Simulation summary

formula, system, theory, remark, "2D normal stress along the armchair axis (tension positive, compression negative) [N/m]", 2D stress σ along the zigzag direction (σ > 0 for tension) [N/m]
1L-SnTe in the SnS-type phase, "ε_biaxial = +1%, optimised from a polar initial guess", r2SCAN+rVV10, not checked against measurements, 0.37, 0.58
an SnS-type monolayer of GeSe, "at +2% biaxial strain, relaxed from a polar start", r2SCAN+rVV10, not checked against measurements, 0.67, 1.23
1L-GeS in the SnS-type phase, "ε_biaxial = -2%, optimised from a polar initial guess", DFT (PBEsol), not checked against measurements, -1.26, -1.89